Compound & Symmetry & System & Theory & Remark & Result \\
\hline
Rh4Co & R-3m & (11-20) surface, 6.6 Å film & GGA-PBEsol & - & magnetic moment 0.50 μB/atom \\
NbTaPbBaO$_6$ & I4/mmm & - & BEEF-vdW & doubtful: it includes the strain energy of another functional's geometry & formation energy -2.50 eV/atom \\
Al$_4$C$_2$SSe & I$\bar{4}$ & selenium-site antimony (Sb$_\text{Se}$), on 1 of 8 sublattice sites & r2SCAN meta-GGA & - & net spin moment of the cell 1 μB; largest spin moment on one atom 0.250 μB \\
BiK$_2$Rb & Fm$\bar{3}$m & rubidium-site strontium (Sr$_\text{Rb}$), on 1 of 8 sublattice sites & HSEsol & - & computed widest gap near the Fermi level 0.242 eV; largest spin moment on one atom 0.024 μB \\